DFT results

CoGaGe (P2_1/m) was studied in r2SCAN, where its heat of formation equals -0.06 eV/atom.
Within r2SCANh, Ca12Bi7GaGe12O48 (R-3) is found to have a heat of formation of -2.22 eV/atom.
beta-Si3N4 (start: r²SCAN) was studied in GW (G₀W₀@r2SCAN), where its theoretical energy band gap equals 6.74 eV. Experiment gives Si3N4 (amorphous) a band gap of 5.0 eV (approximate value).
Within the RPA on the rivals' mixture (on r2SCAN's orbitals), ordered Ga0.5Al0.5As0.5P0.5 (R3m) is found to have a RPA energy relative to competing phases of 42 meV atom⁻¹.
Within r2SCAN, Dy2InTe (P6_3/mmc) is found to have a heat of formation of -0.99 eV/atom.
V12Al3C8 (P6_3/mcm) was studied in PBEsol, where its ρ equals 5.37 g/cm^3, its formation energy ΔEcp relative to the most competing phases equals -12 meV atom⁻¹ and its DOS at the Fermi level equals 0.46 per eV per atom.
Within r2SCAN, Sc5Sb4S (I4/m) is found to have a mean surface energy of the equilibrium morphology of 0.52 J m⁻², a Wulff area fraction of the main facet family of 66 %, a flatness of the equilibrium crystal shape of 1.047, an elongation of the equilibrium crystal shape of 1, an equilibrium crystal shape (ECS) sphericity Ψ of 0.81 and a 5 nm particle formation energy of -1.165 eV/atom.
BaC4O4 (I4/mcm) was studied in evGW0 from r2SCAN, where its evGW0 direct band gap equals 6.04 eV.